Simulation summary

r2SCAN+rVV10 run on unsupported 12-cation-layer Hf0.5Zr0.5O2 (110) slab cleaved from the monoclinic P21/c phase, alternating Hf and Zr planes, bare surfaces (remark: not checked against measurements) finished: mean bond length of O bound to 2 cations (at the face with the higher vacuum level) = 1.98 Å, mean Bader charge of O bound to 2 cations (at the face with the higher vacuum level) = -1.25 e, mean bond length of O bound to 3 cations (at the face with the higher vacuum level) = 2.11 Å, mean Bader charge of O bound to 3 cations (at the face with the higher vacuum level) = -1.31 e
r2SCAN+rVV10 run on unsupported 6-cation-layer ZrO2 (001) slab cleaved from the monoclinic P21/c phase, uncapped, biaxial strain: -3% (remark: not checked against measurements) finished: mean bond length of O bound to 2 cations (at the surface) = 2.01 Å, mean Bader charge of O bound to 2 cations (at the surface) = -1.27 e, mean bond length of O bound to 3 cations (at the surface) = 2.07 Å, mean Bader charge of O bound to 3 cations (at the surface) = -1.29 e, mean bond length of O bound to 4 cations (at the surface) = 2.23 Å, mean Bader charge of O bound to 4 cations (at the surface) = -1.36 e
r2SCAN+rVV10 run on unsupported 6-cation-layer HfO2 (010) slab cleaved from the monoclinic P21/c phase, H2O coverage of 1 per 26 Å² on each side (remark: not checked against measurements; sensitive to the arrangement of H) finished: mean bond length of O bound to 2 cations (at the face with the higher vacuum level) = 2.01 Å, mean Bader charge of O bound to 2 cations (at the face with the higher vacuum level) = -1.26 e, mean bond length of O bound to 3 cations (at the face with the higher vacuum level) = 2.13 Å, mean Bader charge of O bound to 3 cations (at the face with the higher vacuum level) = -1.32 e, mean bond length of OH bound to 2 cations (at the face with the higher vacuum level) = 2.14 Å, mean Bader charge of OH bound to 2 cations (at the face with the higher vacuum level) = -0.67 e